Task: estimate the PBE result for Sn4S2SeTe (I-4m2) (on the lattice of Ge4S2SeTe) (remark: doubtful).
Answer: D(E) averaged from about 0.2 eV below to about 0.2 eV above EF 0.135 states/eV per atom

Task: estimate the MS2 result for rhombohedral Nb2Ru3Ag (R-3m) (using the Nb2Co3Ag cell parameters).
Answer: D(E) averaged from about 0.2 eV below to about 0.2 eV above EF 1.480 states/eV per atom